Calculated properties

Mn<sub>2</sub>PaO<sub>6</sub> (space group #139) | r2SCAN+U | maximum sphere-projected spin moment: 2.96 Bohr magnetons
Pt<sub>2</sub>In<sub>2</sub>Ga (space group #71) | r²SCAN | 44 component of the elastic stiffness tensor in Voigt notation: 19.4 GPa | 55 component of the elastic stiffness tensor in Voigt notation: 35.0 GPa | 66 component of the elastic stiffness tensor in Voigt notation: 34.0 GPa
LaNiI (space group #164) | r2SCAN+rVV10 | electron effective mass m*: 1.70 m_0
GeTe2 (space group I-42d) | r2SCAN+rVV10 | per-atom electron population of the occupied Ge(4s) states: 1.4 | centre of gravity of the occupied Ge 4s states with respect to the top of the valence band: -9.55 eV | per-atom electron population of the occupied Ge(4p) states: 2.5 | per-atom electron population of the occupied Te(5s) states: 1.8 | centre of gravity of the occupied Te 5s states with respect to the top of the valence band: -10.94 eV | per-atom electron population of the occupied Te(5p) states: 4.1
CsMnMoCl6 (space group P312) | r2SCAN+U+rVV10 | N<sub>v</sub> at 300 K: 5.8e+20 cm^-3 | energy offset ΔE to the next same-spin valence band: 0.00 eV | absolute energy difference between the majority- and minority-spin VBMs: 1.24 eV
ZnBeS<sub>2</sub> (space group #26) | r²SCAN | pressure coefficient of the band gap dE_g/dP: -13.6 meV/GPa | computed dE_g/d ln V: 1.18 eV | bulk modulus: 86.7 GPa
CaAgZn<sub>10</sub> (space group #47) | r²SCAN | average atomic basin volume of calcium from Bader analysis: 13.9 Å3 | average atomic basin volume of silver from Bader analysis: 21.3 Å3 | average atomic basin volume of zinc from Bader analysis: 16.1 Å3
SrRu<sub>2</sub>GeP (space group #107) | r²SCAN | abs(C<sub>Q</sub>) for Ru: 57.1 MHz | highest Ru NQR frequency: 17.0 MHz | principal EFG component V<sub>zz</sub> at the Ge site: 8.45 ×10²¹ V/m² | Ge-site field-gradient asymmetry parameter: 0.00 | abs(C<sub>Q</sub>) for Ge: 40.1 MHz | highest Ge NQR frequency: 6.68 MHz
Ti6TaCo5 (space group Immm) | r²SCAN | magnetic moment: 0.23 μ_B/atom
C6H6Cl2CuN4 (space group P-1) | r2SCAN+rVV10 | N<sub>v</sub> at 300 K: 5e+20 cm^-3 | energy offset ΔE to the next same-spin valence band: 0.00 eV | absolute energy difference between the majority- and minority-spin VBMs: 0.10 eV
LiBa<sub>2</sub>Pd<sub>4</sub>Bi<sub>3</sub> (space group #115) | r2SCAN+rVV10 | DOS(E<sub>F</sub>): 0.44 per eV per atom
perovskite MnVO<sub>3</sub> | r2SCAN+U | logarithmic volume derivative of the magnetic moment: 0.23 | bulk modulus: 196 GPa